DFT results

formula; space group; system; theory; result
Ti₂Ir; Fd-3m; -1.2% biaxial strain in the (111) plane; DFT-PBEsol; "DOS near EF (about ±0.4 eV) 1.240 states/eV per atom; strain energy 3.513 meV per atom; average of the two in-plane principal stresses (tension taken as positive) -2.831 GPa"
Zr₂Ni₁₂Si₇; P-3; -3.6% biaxial strain in the (11-20) plane; r2SCAN+rVV10; "DOS near EF (about ±0.4 eV) 0.461 states/eV per atom; strain energy 31.48 meV per atom; average of the two in-plane principal stresses (tension taken as positive) -11.99 GPa"
SrMnIrAs₂; F222; +1.6% uniaxial strain along [001], other dimensions held; DFT-PBEsol; "DOS near EF (about ±0.4 eV) 0.532 states/eV per atom; maximum spin magnetic moment on a single atom 2.494 Bohr magnetons; strain energy 1.228 meV per atom; uniaxial normal stress (compression negative) 1.381 GPa"
HfTaTeSSe₂; Pm; +2.4% biaxial strain in the (001) plane, other dimensions held; rVV10; "DOS near EF (about ±0.4 eV) 0.520 states/eV per atom; strain energy 11.91 meV per atom; average of the two in-plane principal stresses (tension taken as positive) 2.996 GPa"